DFT results

A neutral La monovacancy (V_La) (site 3 of 3) in Bi3La7N2 (I4/mmm, no. 139) (24-atom cell) was studied in HISS, where its electronic density of states near the Fermi level (within about 0.4 eV) equals 0.544 states/eV per atom.
the MoAl2O6(001) surface (P4_2/mnm, no. 136) (4.3 Å film) was studied in HSE, where its surface formation energy equals 1.89 J/m².
The (11-20) surface of CdHg4Se2Te3 (R3m) (4.5 Å film) was studied in LDA, where its electron affinity (EA) equals 3.65 eV.
Hg substituting for Au in AuAg3 (Pnma) (1 in 8) was studied in r²SCAN+SOC, where its electronic density of states near the Fermi level (within about 0.4 eV) equals 0.250 states/eV per atom.